First-principles data

Calculations on Na₃LiBr₂Cl₂ (space group Cmm2, no. 35) with DFT (PBEsol) (remark: doubtful: it includes the strain energy of another functional's geometry) yield an excess enthalpy over a mechanical mixture of P4̄3m Na₃LiBr₄ and P4̄3m Na₃LiCl₄ of 2.673 meV/atom.